GFN1-xTB (tight binding) run on Pd₇Al (space group Fm-3m, no. 225) (remark: without LO-TO splitting) finished: highest-frequency Γ mode without LO–TO splitting = 212 cm-1
MACE-MPA-0+D3(BJ) (machine-learned potential) run on K₂LuGaO₄ (space group P2/m, no. 10) (remark: without LO-TO splitting) finished: highest-frequency Γ mode without LO–TO splitting = 544 cm-1